Simulation summary

| Formula | System | Method | Remark | Bader charge of Al (ground state) [e] | Bader charge of Al (with the core hole, counting its charge) [e] |
|---|---|---|---|---|---|
| Al2O3(0001) (α phase, clean surface) | surface Al atom (bonded to 3 O, and to N of the adsorbate; 0.5 Å above the adsorbate-free surface's top heavy atom) beside reacted Ta(NMe2)5 (split into C8H24N4Ta (on Al and O) and C2H6N (on Al)), coverage = 0.73/nm2 | r2SCAN on r2SCAN+rVV10 geometries | other products may be lower | 2.47 | 2.93 |